Calculated properties

YSc2S3 (P-3m1), (11-20) surface, 7.4 Å film | LDA (remark: doubtful: it includes the strain energy of another functional's geometry) | specific surface energy 1.32 J/m²
orthorhombic LuGaO₃, (100) surface, 8.3 Å film | SOGGA (remark: doubtful: it includes the strain energy of another functional's geometry) | specific surface energy 1.45 J/m²
In4SnTe5 (I4/mmm), (100) surface, 8.8 Å film | HSE06 (remark: doubtful: it includes the strain energy of another functional's geometry) | specific surface energy 0.20 J/m²
tetragonal NbW (P4/nmm, no. 129), (001) surface, 12.9 Å film | LDA (remark: doubtful: it includes the strain energy of another functional's geometry) | specific surface energy 3.28 J/m²